Calculated properties

[LDA] LaYLuAlO6 [R3, #146] (remark: doubtful: it includes the strain energy of another functional's geometry): ΔH_mix relative to Y2LuAlO6 (R-3) and La2LuAlO6 (R-3) = 4.274 meV per atom